The etch step (*Si)SiF3 + HCl(g) → *SiH + SiClF3(g) (HCl breaking the last Si-Si back bond; once the site has reacted with 2 HF) on silicon (100)-(2×1) with a single hydrogen on each dimer atom (1.18 nm² surface cell) was studied in rev-vdW-DF2//r2SCAN+rVV10 (remark: not checked against measurements; other bonds change too; the product probably lies well above its usual form), where its energy of reaction between the separated reactants and the separated products equals -0.02 eV. Within ωB97M-V//r2SCAN+rVV10, the reaction MoO2Cl2 → MoO2Cl* + Cl* on hydroxylated monoclinic HfO2(-111), with 2.3 terminal OH and 2.3 bridging OH per nm² (1.31 nm² cell) (remark: not checked against measurements; other bonds change too) is found to have a final-state energy with products adsorbed, relative to reactants at infinite separation of -2.29 eV. Within r2SCAN+rVV10//rev-vdW-DF2, the reaction MeCpH* → (MeCp)* + H* on Ir(111) (MeCpH: 1-methylcyclopentadiene) (remark: not checked against measurements) is found to have a reaction energy for separately adsorbed reactants and products of -0.45 eV. The reaction O-[C3H9Si]* + MoF6 → O-MoF5* + [C3H9Si]F at a full inhibitor layer of (dimethylamino)trimethylsilane (bound by SiMe3(NMe2) + H* → SiC3H9* + C2H7N; 2.7 per nm²), less one molecule per cell, on amorphous Al2O3 with 7.2 OH/nm² (1.11 nm² supercell) was studied in HSE06-D3(BJ)//r2SCAN+rVV10 (remark: not checked against measurements; one patch of a glass that a learned potential made; the slab has a lower form), where its final-state energy with products adsorbed, relative to reactants at infinite separation equals -1.73 eV and its E(separated products) − E(separated reactants) equals -1.24 eV. the reaction Co(tmeda)* → Co(CH3N(CH3)CH2CHN(CH3)CH3)* + H* on Si-terminated CoSi2(111) (tmeda: tetramethylethylenediamine) was studied in RPBE//rev-vdW-DF2 (remark: this method puts whole depositions too far uphill), where its reaction energy for separately adsorbed reactants and products equals -0.02 eV. Within r2SCAN+rVV10//rev-vdW-DF2, the formation of PH2* and H* from PH3* on the Mo/N-terminated β-Mo2N(001) slab (remark: not checked against measurements) is found to have a reaction energy for separately adsorbed reactants and products of -0.98 eV. Within r2SCAN+rVV10//rev-vdW-DF2, the reaction Ru(PhEt)* + O* → Ru* + cyclo[C(CH2CH3)CH(O)CHCHCHCH]* on Ru(10-15) (PhEt: ethylbenzene) (remark: this method puts whole depositions too far uphill) is found to have a reaction energy for separately adsorbed reactants and products of 1.79 eV. the reaction N(CH3)2* → CH3NCH2* + H* on Al-terminated θ-CuAl2(001) was studied in optB88-vdW//rev-vdW-DF2 (remark: not checked against measurements), where its reaction energy for separately adsorbed reactants and products equals -0.31 eV. The reaction OH* + Si(OH)(OtBu)3 → C12H27O4Si* + H2O (Si(OH)(OtBu)3 = tris(tert-butoxy)(hydroxy)silane) on amorphous SiO2 with 4.1 OH/nm² (1.45 nm² supercell) was studied in HSE06-D3(BJ)//r2SCAN+rVV10 (remark: not checked against measurements; one patch of a glass that a learned potential made; the slab has a lower form), where its final-state energy with products adsorbed, relative to reactants at infinite separation equals -1.63 eV, its E(separated products) − E(separated reactants) equals -0.97 eV, its ΔE_rxn (separated reactants → separated products, surface annealed) equals -1.05 eV and its energy of desorption of the volatile product equals 0.66 eV. Within optB88-vdW//rev-vdW-DF2, CH3C(C)CH3* → CH3C(C)CH2* + H* on Rh(111) (remark: not checked against measurements) is found to have a reaction energy for separately adsorbed reactants and products of 0.11 eV. The reaction [Cl]* + Hf(NMe2)4 → NMe2* + [Cl]Hf(NMe2)3 (Hf(NMe2)4 = tetrakis(dimethylamido)hafnium) at a full inhibitor layer of trichloro(propyl)silane (bound by Si(nPr)Cl3 → SiC3H7Cl2* + Cl*; 2.0 per nm²) on bare (111) face of copper (1.48 nm² supercell) was studied in optB88-vdW//r2SCAN+rVV10 (remark: not checked against measurements; the separated products may be too high), where its E(separated products) − E(separated reactants) equals -0.22 eV. the reaction Al(CH3)Cl* → AlCl* + CH3* on Al/Ir-terminated IrAl(110) was studied in optB88-vdW//rev-vdW-DF2 (remark: this method puts whole depositions too far uphill), where its reaction energy for separately adsorbed reactants and products equals -0.04 eV.